Calculated properties

Calculations on inverse spinel NiCo2O4 (space group P4122) with HSE06 hybrid DFT yield a maximum absolute site-projected moment within Co spheres of 2.43 Bohr magnetons and a maximum absolute site-projected moment within Ni spheres of 1.26 Bohr magnetons.

Calculations on MgIn2Ga (space group P4/mmm) with r2SCAN meta-GGA yield a width of the hyperbolic frequency range of 0.00 eV and an absorptive part ε_2 of the interband dielectric function averaged from 800 to 2500 nm of 86.

Calculations on CsCaCo2Cl8 (space group P-1) with r2SCAN+U+rVV10 yield a mean Cs Bader volume of 36.6 Å³, a mean Ca Bader volume of 13.2 Å³, a mean Co Bader volume of 12.1 Å³ and a mean Cl Bader volume of 31.5 Å³.

Calculations on Sc4MgPdCu2 (space group R-3m) with r2SCAN meta-GGA yield an absorptive part of the interband relative permittivity at 3 eV of 8.3 and an absorptive part of the interband relative permittivity at 5 eV of 7.7.